| Compound | Space group | Case | Theory | Remark | Result |
|---|---|---|---|---|---|
| monoclinic HfO2 | P21/c | interstitial Fe, charge -1, spin 1/2, about C1 symmetry, nucleus: O with 4 Hf at 2.18 to 2.26 Å and 1 Fe at 2.20 Å, 2.2 Å from the atom with the most spin | DD-PBE0 on HSE06 geometries | - | ¹⁷O Fermi contact term -40.0 MHz; A_dip(¹⁷O) (A∥ = A_iso + 2A_dip) -5.79 MHz; eQV_zz/h at the ¹⁷O nucleus -1.14 MHz; ∫(ρ↑ − ρ↓) dV over the atom's Voronoi cell 0.025 electrons |
| cleavage of the Si–O bond by aqueous OH⁻ in the Si(OH)3-OSiF3 cluster model of SiO2 | - | 3 additional explicit H₂O, etchant at 1 mol L⁻¹, alternative pathway (associative) rather than the lowest found | LC-ωPBE-D3(BJ)/SMD//B3LYP-D4 | this method missed its lab check | Gibbs energy of activation at 25 °C taken as the largest increase from the reactants or any preceding minimum 65.3 kJ mol⁻¹ |
| clean Ru(0001) surface | - | C atom (bonded to 2 H and 2 C; one of 2 alike) of intact adsorbed BuOH, adsorbed at a surface density of 0.99 × 10¹⁴ per cm² | r2SCAN on r2SCAN+rVV10 geometries | - | ground-state partial charge on C from Bader analysis 0.08 e; final-state partial charge on C from Bader analysis, including the charge of the core hole -1.06 e; increase in the adsorbate's Bader electron population with the core hole (an overestimate of the charge transfer) 0.36; range (max − min) of C 1s shifts over like atoms in the initial-state approximation 0.29 eV |
| a-Al2O3 with a surface OH coverage of 7.2 per nm² | - | full inhibitor layer of HCOOH (bound by HCOOH + OH* → CHO2* + H2O), in-plane cell area 1.11 nm², areal density of 4.5 molecules/nm² | r2SCAN+rVV10 | one patch of a glass that a learned potential made; sensitive to the site; the slab has a lower form | largest opening diameter after removal of the most weakly bound molecule 4.7 Å; vdW surface coverage fraction 0.60; largest gap diameter 4.2 Å; mean height of the topmost atoms of the molecules above the surface 1.5 Å |
| polar orthorhombic (Pca21) ZrO2 with La on 6.25% of the cation sites, Ti on 3.12% of the cation sites and compensating vacancies on 1.56% of the O sites | - | stress-free, one quasi-random Zr29La2TiO63 cell | LDA | not checked against measurements | BH 207 GPa; modulus of rigidity (Hill average) 95 GPa |
| the aqueous cleavage of the Si-Ge bond of SiH(GeH3)(SiH3)-GeH3 (a cluster model of SiGe) by HF | - | 3 further explicit waters, etchant at 1 mol/L, associative path | LC-ωPBE-D3(BJ)/SMD//B3LYP-D4 | this method missed its lab check; in ωB97M-V/SMD it lies below a neighboring minimum, so is no barrier from that side | G_rel of the 1st TS (Si–F formation with 2-fold H transfer, 25 °C, separated reactants as reference) 83.6 kJ mol⁻¹; TS3 free energy referenced to the free reactants (H transfer, 25 °C) 105.3 kJ mol⁻¹ |
| H-terminated Si(100)-(2×1), one H per dimer atom | - | etch step H2O2(g) → H2O (near the surface, with no covalent bond to it) + O (on its neighbour Si and the site's own Si), with the surface's Si-Si (the named bond) parted (the first reaction of H2O2 near the Si-Si back bond of (*Si)2Si(OH)2; once the site has reacted with 1 H2O), 1.18 nm² supercell | transition-state theory on HSE06-D3(BJ)//r2SCAN+rVV10 with a ωB97M-V cluster correction | r2SCAN+rVV10 missed its lab check on barriers; another bond may react more easily | log10 of the rate per empty site in s⁻¹ for gas-phase reactant at 1 Torr crossing the barrier at 25 °C -10.3; log10 of the rate per empty site in s⁻¹ for gas-phase reactant at 1 Torr crossing the barrier at 250 °C -5.4; log10 of the rate per empty site in s⁻¹ for gas-phase reactant at 1 Torr crossing the barrier at 600 °C -2.6; log10 of the first-order rate constant in s⁻¹ for reaction of the adsorbed reactant at 25 °C -7.2; log10 of the first-order rate constant in s⁻¹ for reaction of the adsorbed reactant at 250 °C 1.2; log10 of the first-order rate constant in s⁻¹ for reaction of the adsorbed reactant at 600 °C 5.7 |
| gallium dangling bond back-bonded to three nitrogen atoms near the interface of SiO2 with the (1-100) surface of GaN | - | 0.7 Å into the GaN from interface 2, total charge 0, reaction: Ga• + H2 → Ga-H + H | r²SCAN | one path at one site in one model; not checked against measurements | initial-state energy, EIS, with the lone neutral dangling bond and H2 in the gas phase as the energy zero 0.09 eV; reaction energy referenced to isolated reactants, with the products fully separated 1.35 eV |